Calculated properties

* amorphous SiO2 with 4.1 OH per nm², reaction O-[C3H9Si]* + Hf(MeCp)2Me2 → O-Hf(MeCp)2Me* + [C3H9Si]Me (Hf(MeCp)2Me2 = dimethylbis(methylcyclopentadienyl)hafnium) at a full inhibitor layer of (dimethylamino)trimethylsilane (bound by SiMe3(NMe2) + H* → SiC3H9* + C2H7N; 2.8 per nm²), less one molecule per cell,, 1.45 nm² cell, gas at 10 Pa: transition-state theory on optB88-vdW//r²SCAN+rVV10 (remark: not checked against measurements; a higher saddle may lie on the way; from a constrained structure, not a true saddle; one patch of a glass that a learned potential made; the slab has a lower form; with estimated vibrations) lg(r_net / s⁻¹) per site, competing pathways excluded, T = 150 °C -31.4, lg(r_net / s⁻¹) per site, competing pathways excluded, T = 250 °C -25.8, lg(r_net / s⁻¹) per site, competing pathways excluded, T = 350 °C -22.0